* Ba2LaRuO6 (P-1): PBE0 net spin moment 0.30 μB/atom
* TiTaO4 (P-42_1m, tetragonal), biaxial ε∥ = -0.75%, (001) plane: AM05 net spin moment 0.15 μB/atom
* VNb2TaO8 (P2/m, monoclinic): LDA net spin moment 0.20 μB/atom
* Tl2OsBr6 (Fm-3m, cubic): PBEsol net spin moment 0.22 μB/atom
* ilmenite (TiFeO3): HSE06 net spin moment 0.80 μB/atom
* Na4Eu2SnAs4 (Cc, monoclinic): PBE+U net spin moment 0.64 μB/atom
* MnFe2Pt9 (P4/mmm, tetragonal): MS2 net spin moment 1.09 μB/atom
* double perovskite Ba2CaOsO6, biaxial ε∥ = +2.25%, (111) plane: LDA net spin moment 0.07 μB/atom
* VSi3C4 (P3m1, trigonal): PBE net spin moment 0.08 μB/atom
* LiReSbBi (I4/mmm, tetragonal): r2SCAN net spin moment 0.13 μB/atom
* CsKCo2F8 (P4/nmm, tetragonal): PBE+U net spin moment 0.00 μB/atom
* FeMn2CSn (P4/mmm, tetragonal): PBEsol net spin moment 0.60 μB/atom
* V9Ag3O16 (P-4m2, tetragonal): PBE+U net spin moment 0.57 μB/atom
* sodium ferrite (NaFeO2) (R-3m, rhombohedral), +0.8% strain applied along the [0001] axis: LDA net spin moment 0.25 μB/atom
* MnFe2Ni3 (P4/mmm, tetragonal): LDA net spin moment 0.93 μB/atom
* YCoNi4 (Cmmm, orthorhombic): PBE net spin moment 0.46 μB/atom
* TiVS4, two-dimensional (2D) nanosheet: PBEsol (remark: doubtful) net spin moment 0.04 μB/atom
* ReFe2Si7 (Cmcm, orthorhombic): PBE net spin moment 0.00 μB/atom
* CdI2-type cobalt(II) bromide: PBEsol net spin moment 1.00 μB/atom
* La4Mn3CoSi4 (Pmm2): PW91 net spin moment 0.36 μB/atom
* ScCoF5 (Cmcm, orthorhombic): PBE+U net spin moment 0.00 μB/atom
* Fe3Co8Pd (P2/m, monoclinic), biaxial ε∥ = +2%, (010) plane: PBE net spin moment 1.75 μB/atom
* HfNb2TiO8 (Cmm2, orthorhombic), biaxial ε∥ = +4.5%, (010) plane: LDA net spin moment 0.16 μB/atom
* Zr6Mn8Ni8Ge7 (Fm-3m): PBE net spin moment 0.17 μB/atom
* vanadium(III) oxychloride (VOCl) (Pmmn, orthorhombic): vdW-DF2 net spin moment 0.67 μB/atom
* fcc cobalt: LDA net spin moment 1.57 μB/atom; vs experiment: saturation moment per atom 1.7 μB (fcc, bulk phase value)
* FePtNi6 (Cmcm, orthorhombic), biaxial ε∥ = -0.75%, (010) plane: PBE net spin moment 0.88 μB/atom
* full-Heusler Ni2MnSn: PW91 net spin moment 0.99 μB/atom; vs experiment: saturation moment per atom 1.05 μB (L21, spontaneous magnetisation at 4.2 or 5 K)
* bismuth ferrite (BiFeO3) (R3c, rhombohedral), biaxial ε∥ = -1.5%, (0001) plane: r2SCAN (remark: not the ground state) net spin moment 0.91 μB/atom; vs experiment: BiFeO3 (perovskite): saturation moment per atom 0.01 μB (in a saturating field, 5 K, weak ferromagnetism of canted antiferromagnet, epitaxial film, SQUID magnetometry)
* CoZnO2 (Cm, monoclinic): PBE net spin moment 0.75 μB/atom
* Mn2HgCd (Fm-3m): RPBE net spin moment 0.00 μB/atom
* manganese selenate (MnSeO4) (Cmcm, orthorhombic), alternating spin-up and spin-down (001) planes: HSE06 net spin moment 0.00 μB/atom